Simulation summary

AlCl3 in R-3, neutral Li interstitial, 32-atom cell; r²SCAN+D3(BJ) (remark: doubtful); total spin moment m_s of the cell: 0.081 Bohr magnetons; max. atomic spin moment m_s: 0.005 Bohr magnetons